Calculated properties

compound & space group & system & theory & remark & result \\
\hline
FeAl2N3 & I-4m2 & - & DFT (r2SCAN) & - & net magnetic moment μ 0.0 μ_B/atom \\
MnTi$_{2}$O$_{6}$ & P4$_{2}$/mnm & element: Mn & PBEsol+U+V & - & mean U_LR 7.76 eV; metal–ligand Hubbard ⟨V⟩ (LR) 1.43 eV; d-projected weight at the valence-band maximum (VBM) within PBEsol+U+V 1 % \\
wurtzite GaP & P6$_{3}$mc & temperature: 300, bands: hse06, carriers: holes, doping: 19 & strained cells' stresses (r²SCAN) & - & longitudinal (P-wave) modulus fed into AMSET 164 GPa \\
K$_{2}$LiAsO$_{4}$ & P2$_{1}$/c & temperature: 300 & DFT (r2SCAN) & - & highest principal lattice thermal conductivity (LTC) at 300 K from an r2SCAN phonon BTE calculation 0.95 W/m·K; direction-averaged phonon thermal conductivity of the isotopically pure crystal at 300 K from the Boltzmann transport equation with r2SCAN 0.87 W/m·K; four-phonon scattering rate of heat-carrying phonons normalized to their total rate at 300 K (Boltzmann equation, r2SCAN functional) 22.0 %; Λ$_{50}$ at 300 K (phonon BTE, r2SCAN) 4.0 nm; aa component of the lattice thermal conductivity tensor at 300 K (BTE with r2SCAN force constants) 0.94 W/m·K; κ$_{ph}$(300 K) parallel to b from the Peierls–Boltzmann equation at the r²SCAN level 0.92 W/m·K \\
CaTa$_{2}$N$_{4}$ & C2/m & - & DFT (r2SCAN) & - & compression modulus 162 GPa \\
Ir3In3Ge4 & Im-3m & - & DFT (r2SCAN) & - & average volume per atom 18 Å³/atom \\
ordered Bi$_{2}$Se$_{2.5}$S$_{0.5}$ & C2/m & - & hybrid DFT (HSE06) & - & calculated bandgap 0.5 eV \\
CaPbLuTaO6 & P21 & gap: HSE06, wavelength: 193, period: 100, width: 30, height: 150 & Meep, on r²SCAN with the gap of HSE06 & - & wire-grid polarisation extinction ratio for 193 nm light 35.9 dB; transmittance of the wire-grid polariser at a wavelength of 193 nm 22 % \\
Y$_{4}$Ga$_{2}$O$_{9}$ & P2$_{1}$/c & - & DFT (r2SCAN) & - & net magnetic moment μ 0.0 μ_B/atom \\
Al$_{2}$SnSe & I$\bar{4}$2d & - & DFT (r2SCAN) & - & theoretical density 3.88 g cm⁻³; energy relative to competing phases 126 meV/atom; E$_{coh}$ 3.54 eV atom⁻¹ \\
AgMn$_{2}$InSe$_{4}$ & I$\bar{4}$ & (110) facet & r²SCAN+rVV10 & may be polar & γ$_{surf}$ 0.6 J/m² \\
LuNbO$_{3}$ & Amm2 & - & r²SCAN with independent particles and HSE06's gap & - & difference in optical absorption threshold between polarizations 1.99 eV; high-frequency dielectric constant ε$_{∞}$ in the independent-particle approximation 6.72; theoretical maximum solar cell efficiency for a film 500 nm thick 17.1 %; linear absorption coefficient at a wavelength of 589 nm 0.00 per μm \\
MgAlSiBAs$_{4}$ & I$\bar{4}$ & temperature: 300 & DFT (r2SCAN) & - & highest principal lattice thermal conductivity (LTC) at 300 K from an r2SCAN phonon BTE calculation 37.30 W/m·K; direction-averaged phonon thermal conductivity of the isotopically pure crystal at 300 K from the Boltzmann transport equation with r2SCAN 36.27 W/m·K; four-phonon scattering rate of heat-carrying phonons normalized to their total rate at 300 K (Boltzmann equation, r2SCAN functional) 7.0 %; Λ$_{50}$ at 300 K (phonon BTE, r2SCAN) 299.0 nm; aa component of the lattice thermal conductivity tensor at 300 K (BTE with r2SCAN force constants) 37.30 W/m·K; κ$_{ph}$(300 K) parallel to b from the Peierls–Boltzmann equation at the r²SCAN level 37.30 W/m·K \\
TaOsP & Pnma & (111) facet & DFT (r2SCAN) & - & WF 4.4 eV \\
Sc$_{4}$GeS$_{3}$ & I4/mmm & - & phonons alone in r²SCAN, at 300 K & - & electron mean free path λ at 300 K (r2SCAN, with any SOC correction) 7.3 nm; intrinsic (phonon-limited) resistivity ρ$_{e}$-ph at T = 300 K (r²SCAN plus SOC correction, if any) 21.85 micro-ohm cm \\
Hf$_{2}$Al$_{4}$C$_{5}$ & R$\bar{3}$m & - & DFT (r2SCAN) & - & average volume per atom 12 Å³/atom \\
LiCaFeAs$_{2}$ & Cccm & - & DFT (r2SCAN) & - & maximum local moment m$_{max}$ 2.96 μB; net magnetization 0.00 T; magnitude of the spin polarization at the Fermi level 0.00 %; energy by which FM order is favored over the best competing order -121 meV per magnetic atom \\
kotulskite (PdTe) & - & (10$\bar{1}$0) facet & DFT (r2SCAN) & - & γ$_{surf}$ 0.5 J/m² \\
Li$_{2}$Ni$_{3}$TiO$_{8}$ & P2$_{1}$2$_{1}$2$_{1}$ & - & Boltzmann equation in r²SCAN+U & - & fraction of the lattice thermal conductivity from wave-like tunneling at 300 K in r2SCAN with a Hubbard U correction 7 %; mean fractional phonon linewidth ⟨Γ/ω⟩ at T = 300 K from r²SCAN+U 1.5 % \\
LiMoO3 & R3c & - & DFT (r2SCAN) & - & formation energy per atom -2.2 eV atom⁻¹ \\
In$_{4}$Se$_{3}$ & Pnma & - & DFT (r2SCAN) & - & net magnetic moment μ 0.0 μ_B/atom \\
TlInSe$_{2}$ & I4/mcm & temperature: 300 & Boltzmann equation in PET-MAD, on a structure that the potential relaxed and DFT didn't & - & average fractional linewidth Γ/ω at T = 300 K from the phonon BTE with an ML potential 22.44 % \\
MgAu$_{2}$O$_{4}$ & P2$_{1}$/c & - & DFT (r2SCAN) & - & theoretical density 9.35 g cm⁻³; energy relative to competing phases -22 meV/atom; E$_{coh}$ 3.82 eV atom⁻¹ \\
ZrTiRu$_{4}$Ge$_{2}$ & P4/mmm & - & hybrid DFT (HSE06) & - & calculated bandgap 0.7 eV \\
CuTi$_{2}$BSe$_{2}$ & P3m1 & - & DFT (r2SCAN) & - & theoretical density 5.70 g cm⁻³; energy relative to competing phases 313 meV/atom; E$_{coh}$ 4.85 eV atom⁻¹; Fermi-level density of states 0.27 per eV per atom \\
Be$_{3}$SiSb$_{2}$Te$_{2}$ & P$\bar{4}$m2 & - & hybrid DFT (HSE06) & - & calculated direct band gap 1.56 eV \\
Co$_{9}$Al$_{7}$ & Pm$\bar{3}$m & - & r²SCAN, with independent particles & - & Im(ñ) of the film at 248 nm 1.69; film n at 248 nm 2.55 \\
YHf$_{3}$S$_{6}$ & C2/m & (10$\bar{1}$) facet & r²SCAN+rVV10 & - & WF 3.8 eV \\
La$_{5}$Ni$_{2}$B$_{2}$N$_{5}$ & I4/mmm & - & DFT (r2SCAN) & - & theoretical density 6.98 g cm⁻³; energy relative to competing phases 16 meV/atom; E$_{coh}$ 5.92 eV atom⁻¹; Fermi-level density of states 0.25 per eV per atom \\
GeVO$_{4}$ & I4$_{1}$md & temperature: 300 & Boltzmann equation in the hybrid HSE06 & without scattering by spins & mean phonon thermal conductivity at 300 K from Boltzmann transport with the HSE06 hybrid functional 15.60 W/m·K; lattice thermal conductivity along the least conductive direction at 300 K (BTE, HSE06) 14.25 W/m·K; κ$_{L}$,max/κ$_{L}$,min at 300 K (HSE06, BTE) 1.28 \\
Fe$_{2}$Ga & P6$_{2}$22 & - & DFT (r2SCAN) & - & lowest zone-center optical phonon frequency 42 cm⁻¹; maximum phonon frequency ω$_{max}$ at the Gamma point (no NAC) 262 cm⁻¹ \\
BePdSe$_{2}$ & P4$_{2}$/mmc & (114) facet & DFT (r2SCAN) & - & ionization energy 5.9 eV \\